parallel bilayer of GaSe-type InS on ZrSe2 midway between AbC AbbA and AbC BccB stacking, stacking notation starts at the bottom, capitals mark anions, common in-plane lattice imposed on the layers
functional: HSE06-D3(BJ) on r2SCAN+rVV10 geometries
remark: not checked against measurements
electrostatic potential of the top vacuum region relative to the bottom one: -6.1 mV

bilayer of BiTeI (Te-Bi-I from the bottom) in AbC CaB stacking, anion positions in capital letters, lowest atomic plane first
functional: HSE06-D3(BJ) on r2SCAN+rVV10 geometries
remark: not checked against measurements
electrostatic potential of the top vacuum region relative to the bottom one: -858.1 mV

bilayer of GaSe-type GaInSe2 (Se-Ga-In-Se from the bottom) in AbbA BaaB stacking, anion positions in capital letters, lowest atomic plane first
functional: r2SCAN+rVV10
remark: not checked against measurements
electrostatic potential of the top vacuum region relative to the bottom one: -492.1 mV
net number of electrons transferred per unit area from the lower layer to the upper layer: -0.51 ×10¹² cm⁻²

a bilayer of PtSSe (Se-Pt-S from the bottom) on HfS2 in AbC CaB stacking, sites lettered from the bottom, anions in capitals, strained to a common lattice
functional: optB86b-vdW
remark: not checked against measurements
electrostatic potential of the top vacuum region relative to the bottom one: -607.9 mV

an antiparallel bilayer of CdCl2 on ZrSe2 midway between AbC AcB and AbC BaC stacking, sites lettered from the bottom, anions in capitals, strained to a common lattice
functional: rev-vdW-DF2
remark: not checked against measurements
electrostatic potential of the top vacuum region relative to the bottom one: 58.4 mV

ZrSSe/SnS2 heterobilayer (ZrSSe on top, ordered Se-Zr-S from the bottom) at the midpoint between the AbC AcB and AbC BaC stackings, stacking notation starts at the bottom, capitals mark anions, common in-plane lattice imposed on the layers
functional: optB86b-vdW
remark: not checked against measurements
electrostatic potential of the top vacuum region relative to the bottom one: 26.0 mV

vertically stacked bilayer of PtSSe over GaS (PtSSe ordered S-Pt-Se from below) in AbbA CaB stacking, stacking notation starts at the bottom, capitals mark anions, common in-plane lattice imposed on the layers
functional: rev-vdW-DF2
remark: not checked against measurements
electrostatic potential of the top vacuum region relative to the bottom one: 586.1 mV
rigid-layer shear mode frequency: 16.8 cm^-1
layer-breathing phonon frequency with the layers treated as rigid: 29.3 cm^-1

PtSSe over PtSe2 (S, Pt and Se planes from the bottom up) at the AbC AbC/AbC BcA midpoint stacking, stacking notation starts at the bottom, capitals mark anions, common in-plane lattice imposed on the layers
functional: optB86b-vdW
remark: not checked against measurements
electrostatic potential of the top vacuum region relative to the bottom one: 479.9 mV

bilayer of GaSe-type Ga2SSe (S-Ga-Ga-Se from the bottom) on ZrS2 midway between AbC AccA and AbC BaaB stacking, stacking notation starts at the bottom, capitals mark anions, common in-plane lattice imposed on the layers
functional: rev-vdW-DF2
remark: not checked against measurements
electrostatic potential of the top vacuum region relative to the bottom one: 292.9 mV

MgCl2 on PtSe2, parallel, AbC CaB stacking, stacking notation starts at the bottom, capitals mark anions, common in-plane lattice imposed on the layers
functional: rev-vdW-DF2
remark: not checked against measurements
electrostatic potential of the top vacuum region relative to the bottom one: 110.3 mV

bilayer of H-WSTe (S-W-Te from the bottom) in AbA CbC stacking, anion positions in capital letters, lowest atomic plane first
functional: rev-vdW-DF2
remark: not checked against measurements
electrostatic potential of the top vacuum region relative to the bottom one: 2528.2 mV
rigid-layer shear mode frequency: 10.1 cm^-1
layer-breathing phonon frequency with the layers treated as rigid: 23.8 cm^-1

antiparallel bilayer of GaSe-type AlS on GaS in AbbA AccA stacking, stacking notation starts at the bottom, capitals mark anions, common in-plane lattice imposed on the layers
functional: HSE06-D3(BJ) on r2SCAN+rVV10 geometries
remark: not checked against measurements
electrostatic potential of the top vacuum region relative to the bottom one: 4.4 mV

a 4-layer stack of GaSe in AbbA BccB AbbA BaaB stacking, sites lettered from the bottom, anions in capitals
functional: HSE06-D3(BJ) on r2SCAN+rVV10 geometries
remark: not checked against measurements
electrostatic potential of the top vacuum region relative to the bottom one: -0.7 mV
2D electric polarization along the upward surface normal: -0.006 pC/m

parallel bilayer of H-WTe2 on GaS in AbbA CaC stacking, stacking notation starts at the bottom, capitals mark anions, common in-plane lattice imposed on the layers
functional: HSE06-D3(BJ) on r2SCAN+rVV10 geometries
remark: not checked against measurements
electrostatic potential of the top vacuum region relative to the bottom one: 3.7 mV

bilayer of GaSe-type GaInSe2 (Se-In-Ga-Se from the bottom) on ZrSe2 midway between AbC AbbA and AbC BccB stacking, stacking notation starts at the bottom, capitals mark anions, common in-plane lattice imposed on the layers
functional: optB86b-vdW
remark: not checked against measurements
electrostatic potential of the top vacuum region relative to the bottom one: 303.8 mV

bilayer of ZrSSe (S-Zr-Se from the bottom) in AbC BcA stacking, anion positions in capital letters, lowest atomic plane first
functional: optB86b-vdW
remark: not checked against measurements
electrostatic potential of the top vacuum region relative to the bottom one: -98.9 mV
rigid-layer shear mode frequency: 10.8 cm^-1
layer-breathing phonon frequency with the layers treated as rigid: 33.4 cm^-1

AbC CaB-stacked PtSSe on SnS2, with PtSSe ordered Se-Pt-S from the bottom, stacking notation starts at the bottom, capitals mark anions, common in-plane lattice imposed on the layers
functional: optB86b-vdW
remark: not checked against measurements
electrostatic potential of the top vacuum region relative to the bottom one: -769.8 mV

AbC BaC-stacked ZrSSe on ZrSe2, with ZrSSe ordered S-Zr-Se from the bottom, stacking notation starts at the bottom, capitals mark anions, common in-plane lattice imposed on the layers
functional: optB86b-vdW
remark: not checked against measurements
electrostatic potential of the top vacuum region relative to the bottom one: -85.1 mV
rigid-layer shear mode frequency: 13.7 cm^-1
layer-breathing phonon frequency with the layers treated as rigid: 33.6 cm^-1

5-layer MoSe2 stacked AbA BcB CaC BcB CaC from bottom to top, anion positions in capital letters, lowest atomic plane first
functional: HSE06-D3(BJ) on r2SCAN+rVV10 geometries
remark: not checked against measurements
electrostatic potential of the top vacuum region relative to the bottom one: -94.8 mV
2D electric polarization along the upward surface normal: -0.839 pC/m

antiparallel bilayer of CdI2-type ZnBr2 on SnS2 in AbC CbA stacking, stacking notation starts at the bottom, capitals mark anions, common in-plane lattice imposed on the layers
functional: HSE06-D3(BJ) on r2SCAN+rVV10 geometries
remark: not checked against measurements
electrostatic potential of the top vacuum region relative to the bottom one: 10.9 mV

AbC CaB-stacked SnSSe on SnSe2, with SnSSe ordered Se-Sn-S from the bottom, stacking notation starts at the bottom, capitals mark anions, common in-plane lattice imposed on the layers
functional: rev-vdW-DF2
remark: not checked against measurements
electrostatic potential of the top vacuum region relative to the bottom one: -317.7 mV

a bilayer of GaSe-type GaInS2 (S-In-Ga-S from the bottom) on HfSe2 in AbC BccB stacking, sites lettered from the bottom, anions in capitals, strained to a common lattice
functional: rev-vdW-DF2
remark: not checked against measurements
electrostatic potential of the top vacuum region relative to the bottom one: 273.2 mV
rigid-layer shear mode frequency: 11.3 cm^-1
layer-breathing phonon frequency with the layers treated as rigid: 28.1 cm^-1

5-layer stack of H-MoTe2 in AbA CaC BcB CaC AbA stacking, anion positions in capital letters, lowest atomic plane first
functional: HSE06-D3(BJ) on r2SCAN+rVV10 geometries
remark: not checked against measurements
electrostatic potential of the top vacuum region relative to the bottom one: 0.0 mV
2D electric polarization along the upward surface normal: 0.000 pC/m

antiparallel bilayer of CdI2-type ZnBr2 on ZrS2 midway between AbC AcB and AbC BaC stacking, stacking notation starts at the bottom, capitals mark anions, common in-plane lattice imposed on the layers
functional: optB86b-vdW
remark: not checked against measurements
electrostatic potential of the top vacuum region relative to the bottom one: 103.3 mV